## clean W(110) surface, reaction MoCl5 → MoCl5* (between the inhibitors) at a full inhibitor layer of pinacolborane (bound by HBpin → BC6H12O2* + ½ H2; 2.7 per nm²), simulation cell cross-section 1.48 nm²
optB88-vdW//r2SCAN+rVV10 results
remark: not checked against measurements; the inhibitors move aside, over an unknown barrier
reaction energy (from the separated reactants to the adsorbed products): -3.10 eV

## a-HfO₂ slab with 6.7 surface OH per nm², reaction O-H* + HfCl4 → O-HfCl3* + HCl at a full inhibitor layer of imidazole (bound by imidazole + OH* → C3H3N2* + H2O; 3.3 per nm²), surface cell area 1.19 nm², p = 10 Pa
transition-state theory on rev-vdW-DF2//r2SCAN+rVV10 results
remark: not checked against measurements; an unconfirmed saddle; one patch of a glass that a learned potential made; with estimated vibrations
Arrhenius activation energy of the reaction from the adsorbed state (250 °C): 1.27 eV
log10 of the rate constant of the reaction from the adsorbed state in s⁻¹ (250 °C): 0.9
log10 of the reverse rate constant in s⁻¹ (250 °C): 9.0
log10 of the reaction probability per collision (250 °C): -0.1

## O-terminated TiN(111) with 1 ML O on the sites of the next N layer and H on 1/3 of the O atoms, reaction C6H11O* + H* → C6H12O at a full inhibitor layer of 3-hexyne (bound by hexyne + H* → C6H11*; 3.1 per nm²), simulation cell cross-section 1.62 nm²
transition-state theory on r2SCAN+rVV10 results
remark: this method missed its lab check on layers' densities and losses
Arrhenius activation energy of the forward reaction (250 °C): 1.72 eV
log10 of the prefactor of the forward reaction in s⁻¹ (250 °C): 13.1
log10 of the rate constant of the forward reaction in s⁻¹ (250 °C): -3.4
log10 of the reverse rate constant in s⁻¹ (250 °C): 11.8
Arrhenius activation energy of desorption of the gaseous product (250 °C): 0.81 eV
log10 of the prefactor of desorption of the gaseous product in s⁻¹ (250 °C): 18.7

## amorphous SiO2 with 4.1 OH per nm², reaction Mo(MeCp)(CO)2(NO) → Mo(MeCp)(CO)(NO)* + CO (Mo(MeCp)(CO)2(NO) = dicarbonyl(methylcyclopentadienyl)(nitrosyl)molybdenum) at a full inhibitor layer of (dimethylamino)trimethylsilane (bound by SiMe3(NMe2) + H* → SiC3H9* + C2H7N; 2.8 per nm²), 1.45 nm² cell
r2SCAN+rVV10 results
remark: one patch of a glass that a learned potential made; the slab has a lower form
Bader charge of the reacting O atom at the transition state: -1.67 e
Bader charge of the reacting Mo atom at the transition state: 1.50 e
Bader charge of the reacting C atom at the transition state: 1.16 e

## bare Cu(110), reaction Ru(tmm)(CO)3 → C7H5O3Ru* + H* (by C-H scission; Ru(tmm)(CO)3 = tricarbonyl(trimethylenemethane)ruthenium), 1.08 nm² cell
RPBE//r2SCAN+rVV10 results
remark: r2SCAN+rVV10 missed its lab check on barriers; a higher saddle may lie on the way
transition-state energy (relative to the separated reactants): 1.11 eV

## clean Ru(0001) surface, reaction Ru(tmm)(CO)3 → Ru(tmm)(CO)2* + CO* (Ru(tmm)(CO)3 = tricarbonyl(trimethylenemethane)ruthenium) at a full inhibitor layer of 1-octanethiol (bound by OctSH → C8H17S* + ½ H2; 5.7 per nm²), surface cell area 1.57 nm², p = 10 Pa
transition-state theory on rev-vdW-DF2//r2SCAN+rVV10 results
remark: not checked against measurements; a higher saddle may lie on the way; an unconfirmed saddle; the inhibitors move aside, over an unknown barrier; the product can fall back, so it assumes a further step that takes 1 s; with estimated vibrations
log10 of the net rate per site in s⁻¹, ignoring competing reactions (150 °C): -38.7
log10 of the net rate per site in s⁻¹, ignoring competing reactions (250 °C): -34.0
log10 of the net rate per site in s⁻¹, ignoring competing reactions (350 °C): -30.9